First-principles data

compound & case & theory & remark & Bader charge on the Rh atom [e] & total magnetic moment [μ_B] \\
\hline
an extra Rh atom in amorphous Hf2Si2O5N2 & charge +3, mean over cells' lowest sites & r2SCAN & a learned potential made the glass; charge or spin leaves the guest in some cells & 0.80 & 1 \\